DFT results

Li2HOI [Pnma]; r2SCAN; formation energy per atom: -1.61 eV per atom
Br4 Tl2 Zn1 [No. 4]; PBE; formation energy per atom: -0.99 eV per atom